Computed values

With DFT (LDA), we obtain for CdZnTe2 (R3m) a lowest zone-center optical phonon frequency (negative if imaginary) of 32.46 cm^-1.